First-principles data

compound, space group, case, method, "molecular H2O adsorption energy (DFT, r2SCAN) [eV]"
(0001)-oriented Al1 Hf2 Re3 surface, P6_3/mmc, -, r2SCAN meta-GGA, -1.23
(0001)-oriented C1 Hg1 Nb2 surface, P-3m1, -, r2SCAN meta-GGA, -0.21
(001)-oriented Au1 Os1 Ta2 surface, P4/nmm, -, r2SCAN meta-GGA, -0.24
(001)-oriented Al5 Ir6 Zn1 surface, P4/mmm, -, r2SCAN meta-GGA, -0.83
(112)-oriented Al1 Pt6 Zn1 surface, P4/mmm, -, r2SCAN meta-GGA, -0.57
(010)-oriented Ga1 N1 Ni4 surface, Cmmm, -, r2SCAN meta-GGA, -0.21
(001)-oriented Ta5 Zn1 surface, P4/mmm, -, r2SCAN meta-GGA, -0.81
Hf12Ga4Sn5B12, P321, (0001) surface, r2SCAN meta-GGA, -0.65
(101)-oriented Al1 Cu3 Ni2 Pt8 Zn2 surface, P4/mmm, -, r2SCAN meta-GGA, -0.63
(001)-oriented Be2 Ni3 surface, I4/mmm, -, r2SCAN meta-GGA, -0.55
Fe5Co9NiSi5, P21, (100) surface, r2SCAN meta-GGA, -0.58
(100)-oriented O3 Ti1 Zn1 surface, Imma, -, r2SCAN meta-GGA, -1.05